First-principles data

* O vacancy near the interface of SiO2 on the ±c polar faces of 4H-SiC, 0.4 Å into the amorphous SiO2 from interface 2, the C face, (000-1), of 4H-SiC against SiO2, total charge 0, reaction: Si-C + H2 → Si-H + H-C: HSE06 + transition-state theory with a kT/h prefactor (remark: one path at one site in one model; not checked against measurements) log10 of the ZPE-corrected forward rate constant in s⁻¹ at 125 °C 2.3, log10 of the ZPE-corrected forward rate constant in s⁻¹ at 400 °C 6.9, log10 of the ZPE-corrected reverse rate constant in s⁻¹ at 125 °C -20.4, log10 of the ZPE-corrected reverse rate constant in s⁻¹ at 400 °C -6.6
* regular silicon-oxygen bond near the interface of amorphous HfO2 on amorphous SiO2, 1.3 Å into the amorphous SiO2 from interface 1, total charge 0, reaction: Si-O + H2 → Si-H + H-O: r2SCAN + transition-state theory with a kT/h prefactor (remark: one path at one site in one model; not checked against measurements) log10 of the ZPE-corrected forward rate constant in s⁻¹ at 125 °C -38.4, log10 of the ZPE-corrected forward rate constant in s⁻¹ at 400 °C -17.2
* regular aluminum-oxygen bond near the interface of amorphous Al2O3 on amorphous SiO2, 0.6 Å into the amorphous Al2O3 from interface 1, total charge 0, reaction: Al-O + H2 → Al-H + H-O: r2SCAN+rVV10 + transition-state theory with a kT/h prefactor (remark: one path at one site in one model; not checked against measurements) log10 of the ZPE-corrected forward rate constant in s⁻¹ at 125 °C -13.4, log10 of the ZPE-corrected forward rate constant in s⁻¹ at 400 °C -2.4, log10 of the ZPE-corrected reverse rate constant in s⁻¹ at 125 °C 5.9, log10 of the ZPE-corrected reverse rate constant in s⁻¹ at 400 °C 9.0
* threefold-coordinated Si atom (O_3≡Si•) near the interface of SiO2 on Si(001) (model 2), 2.6 Å into the amorphous SiO2 from interface 1, total charge 0, reaction: Si-H + H2O → Si-OH + H2: HSE06 + transition-state theory with a kT/h prefactor (remark: one path at one site in one model; not checked against measurements) log10 of the ZPE-corrected forward rate constant in s⁻¹ at 125 °C -9.2, log10 of the ZPE-corrected forward rate constant in s⁻¹ at 400 °C 0.0
* Si dangling-bond centre with three Si neighbours near the interface of SiO2 and Si0.75Ge0.25(001) strained to Si, 0.8 Å into the Si0.75Ge0.25 from interface 2, total charge 0, reaction: Si• + H2 → Si-H + H: HISS + transition-state theory with a kT/h prefactor (remark: one path at one site in one model; the released atom ends up bonded, not free; an end point may not be fully relaxed; the same calculation in HSE06 missed its lab check) log10 of the ZPE-corrected forward rate constant in s⁻¹ at 125 °C -0.6, log10 of the ZPE-corrected forward rate constant in s⁻¹ at 400 °C 5.2
* V_O near the a-HfO2/a-In3GaZn2O8 interface, 2.9 Å into the amorphous In3GaZn2O8 from interface 1, total charge +1, reaction: H in the O vacancy → the vacancy + H on a nearby anion: r2SCAN + transition-state theory with a kT/h prefactor (remark: one path at one site in one model; not checked against measurements) log10 of the ZPE-corrected forward rate constant in s⁻¹ at 125 °C -1.4, log10 of the ZPE-corrected forward rate constant in s⁻¹ at 400 °C 4.7
* V_O near the a-HfO2/a-InGaZn4O7 interface, 6.6 Å into the amorphous InGaZn4O7 from interface 2, total charge 0, reaction: the O vacancy + H2 → 2 H on its cations: HISS + transition-state theory with a kT/h prefactor (remark: one path at one site in one model; not checked against measurements) log10 of the ZPE-corrected forward rate constant in s⁻¹ at 125 °C 3.4, log10 of the ZPE-corrected forward rate constant in s⁻¹ at 400 °C 7.5, log10 of the ZPE-corrected reverse rate constant in s⁻¹ at 125 °C -6.8, log10 of the ZPE-corrected reverse rate constant in s⁻¹ at 400 °C 1.5
* an O vacancy near the interface of amorphous Al2O3 on amorphous In3GaZn2O8, 0.4 Å into the amorphous Al2O3 from interface 1, total charge +1, reaction: H in the O vacancy → the vacancy + H on a nearby anion: HISS + transition-state theory with a kT/h prefactor (remark: one path at one site in one model; not checked against measurements) log10 of the ZPE-corrected forward rate constant in s⁻¹ at 125 °C -16.2, log10 of the ZPE-corrected forward rate constant in s⁻¹ at 400 °C -4.1, log10 of the ZPE-corrected reverse rate constant in s⁻¹ at 125 °C -0.4, log10 of the ZPE-corrected reverse rate constant in s⁻¹ at 400 °C 5.3
* an O vacancy near the interface of amorphous Al2O3 on amorphous InGa3Zn2O8, 1.2 Å into the amorphous Al2O3 from interface 1, total charge 0, reaction: the O vacancy + H2 → 2 H on its cations: r2SCAN+rVV10 + transition-state theory with a kT/h prefactor (remark: one path at one site in one model; not checked against measurements) log10 of the ZPE-corrected forward rate constant in s⁻¹ at 125 °C 6.2, log10 of the ZPE-corrected forward rate constant in s⁻¹ at 400 °C 9.2
* N dangling bond bonded to three Ga, close to the interface of Si3N4 on polar GaN faces, 0.9 Å into the GaN from interface 2, the N face, (000-1), of GaN against Si3N4, total charge 0, reaction: N-H + H′2 → N-H′ + HH′: RPBE + transition-state theory with a kT/h prefactor (remark: one path at one site in one model; not checked against measurements) log10 of the ZPE-corrected forward rate constant in s⁻¹ at 125 °C -12.6, log10 of the ZPE-corrected forward rate constant in s⁻¹ at 400 °C -2.0, log10 of the ZPE-corrected reverse rate constant in s⁻¹ at 125 °C -3.1, log10 of the ZPE-corrected reverse rate constant in s⁻¹ at 400 °C 3.7
* regular homopolar Ge-Ge bond near the GeO2/Ge(001) interface, 1.1 Å into the Ge from interface 1, total charge 0, reaction: among the atoms of Ge-Ge + NH3, a step that breaks Ge-Ge, Ge-Ge, Ge-N and N-H and forms Ge-H, Ge-N and Ge-H: RPBE + transition-state theory with a kT/h prefactor (remark: one path at one site in one model; a more direct path may be much lower; not checked against measurements) log10 of the ZPE-corrected forward rate constant in s⁻¹ at 125 °C -22.9, log10 of the ZPE-corrected forward rate constant in s⁻¹ at 400 °C -8.0, log10 of the ZPE-corrected reverse rate constant in s⁻¹ at 125 °C 7.2, log10 of the ZPE-corrected reverse rate constant in s⁻¹ at 400 °C 9.7
* oxygen vacancy (V_O) close to the interface between amorphous SiO2 and amorphous InGaZnO4 (model 2), 0.5 Å into the amorphous InGaZnO4 from interface 2, total charge 0, reaction: among the atoms of the O vacancy + H2, a step that breaks In-Si, Zn-O and H-H and forms In-O, In-O, In-O, In-H, Zn-O, Zn-O and Si-H: RPBE + transition-state theory with a kT/h prefactor (remark: one path at one site in one model; a more direct path may be much lower; not checked against measurements) log10 of the ZPE-corrected forward rate constant in s⁻¹ at 125 °C -2.8, log10 of the ZPE-corrected forward rate constant in s⁻¹ at 400 °C 3.8, log10 of the ZPE-corrected reverse rate constant in s⁻¹ at 125 °C -13.9, log10 of the ZPE-corrected reverse rate constant in s⁻¹ at 400 °C -2.7
* trivalent Si center back-bonded to two Si atoms and one O atom near the Si(001)/Al2O3 interface, 0.6 Å into the Si from interface 1, the upper (001) face of Si against Al2O3, total charge 0, reaction: Si• + HF → Si-F + H: HSE06 + transition-state theory with a kT/h prefactor (remark: one path at one site in one model; a route with other bond changes is lower; the released atom ends up bonded, not free; not checked against measurements) log10 of the ZPE-corrected forward rate constant in s⁻¹ at 125 °C -4.5, log10 of the ZPE-corrected forward rate constant in s⁻¹ at 400 °C 2.8, log10 of the ZPE-corrected reverse rate constant in s⁻¹ at 125 °C -8.0, log10 of the ZPE-corrected reverse rate constant in s⁻¹ at 400 °C 0.8
* a Ga dangling bond (backed by two As and one O) near the interface of Al2O3 on cation-terminated In0.5Ga0.5As(001), 0.5 Å into the In0.5Ga0.5As from interface 2, the lower cation-terminated (001) face of In0.5Ga0.5As against Al2O3, total charge 0, reaction: Ga-H → bare Ga + H in a nearby bond: HISS + transition-state theory with a kT/h prefactor (remark: one path at one site in one model; the bonds that change differ from those named; not checked against measurements) log10 of the ZPE-corrected forward rate constant in s⁻¹ at 125 °C -3.8, log10 of the ZPE-corrected forward rate constant in s⁻¹ at 400 °C 3.2
* trivalent Si center back-bonded to two Si atoms and one O atom near the interface of Si(001)/SiO2/HfO2, 0.6 Å into the Si from interface 1, the upper (001) face of Si against SiO2, total charge 0, reaction: Si• + H2S → Si-SH + H: HSE06 + transition-state theory with a kT/h prefactor (remark: one path at one site in one model; the released atom ends up bonded, not free; more than one step, with one saddle converged; not checked against measurements) log10 of the ZPE-corrected forward rate constant in s⁻¹ at 125 °C 9.0, log10 of the ZPE-corrected forward rate constant in s⁻¹ at 400 °C 10.8, log10 of the ZPE-corrected reverse rate constant in s⁻¹ at 125 °C -3.8, log10 of the ZPE-corrected reverse rate constant in s⁻¹ at 400 °C 3.3
* Ge2Si≡Si• center near the interface of HfO2/SiO2 with Si0.75Ge0.25(001) coherently strained to Si, 0.6 Å into the Si0.75Ge0.25 from interface 4, the lower (001) face of Si0.75Ge0.25 against SiO2, total charge +1, reaction: Si-H + H in a bond of the channel → bare Si + H2: HISS + transition-state theory with a kT/h prefactor (remark: one path at one site in one model; an end point may not be fully relaxed; the same calculation in HSE06 missed its lab check) log10 of the ZPE-corrected forward rate constant in s⁻¹ at 125 °C 2.8, log10 of the ZPE-corrected forward rate constant in s⁻¹ at 400 °C 7.2
* regular homopolar Si-Si bond near the Si4O5N2/Si(001) interface, 1.0 Å into the Si from interface 1, total charge +1, reaction: among the atoms of Si-H-Si, a step that breaks Si-H and Si-H and forms Si-Si and O-H: HISS + transition-state theory with a kT/h prefactor (remark: one path at one site in one model; a more direct path may be much lower; not checked against measurements) log10 of the ZPE-corrected forward rate constant in s⁻¹ at 125 °C -14.3, log10 of the ZPE-corrected forward rate constant in s⁻¹ at 400 °C -3.0
* In DB (neighbors: 2 P, 1 O) near the HfO2/InP(001) interface (In-terminated InP), 0.9 Å into the InP from interface 2, the lower cation-terminated (001) face of InP against HfO2, total charge 0, reaction: In• + H2 → In-H + H: LC-ωPBE + transition-state theory with a kT/h prefactor (remark: one path at one site in one model; the dangling bond's spin starts on another atom; the released atom ends up bonded, not free; not checked against measurements) log10 of the ZPE-corrected forward rate constant in s⁻¹ at 125 °C -10.3, log10 of the ZPE-corrected forward rate constant in s⁻¹ at 400 °C -0.6, log10 of the ZPE-corrected reverse rate constant in s⁻¹ at 125 °C 0.3, log10 of the ZPE-corrected reverse rate constant in s⁻¹ at 400 °C 5.7
* dangling bond of N3≡Si• type near the Si3N4 interface with both polar faces of Al0.25Ga0.75N, 1.0 Å into the amorphous Si3N4 from interface 2, the N face, (000-1), of Al0.25Ga0.75N against Si3N4, total charge 0, reaction: Si• + H2O → Si-OH + H: r2SCAN + transition-state theory with a kT/h prefactor (remark: one path at one site in one model; the released atom ends up bonded, not free; not checked against measurements) log10 of the ZPE-corrected forward rate constant in s⁻¹ at 125 °C 1.1, log10 of the ZPE-corrected forward rate constant in s⁻¹ at 400 °C 6.2, log10 of the ZPE-corrected reverse rate constant in s⁻¹ at 125 °C 4.1, log10 of the ZPE-corrected reverse rate constant in s⁻¹ at 400 °C 7.9
* an O vacancy near the interface of amorphous HfO2 on amorphous InGaZnO4, 0.5 Å into the amorphous InGaZnO4 from interface 2, total charge +2, reaction: H in the O vacancy + H on a nearby anion → the vacancy + H2: r2SCAN + transition-state theory with a kT/h prefactor (remark: one path at one site in one model; the reactants have a lower arrangement; not checked against measurements) log10 of the ZPE-corrected forward rate constant in s⁻¹ at 125 °C 8.0, log10 of the ZPE-corrected forward rate constant in s⁻¹ at 400 °C 10.2
* regular O atom near the interface of amorphous Al2O3 on β-Ga2O3(-201), 5.0 Å into the amorphous Al2O3 from interface 1, total charge +1, reaction: O-H → H on another O, sought towards the channel's middle: HSE06 + transition-state theory with a kT/h prefactor (remark: one path at one site in one model; not checked against measurements) log10 of the ZPE-corrected forward rate constant in s⁻¹ at 125 °C 2.2, log10 of the ZPE-corrected forward rate constant in s⁻¹ at 400 °C 6.8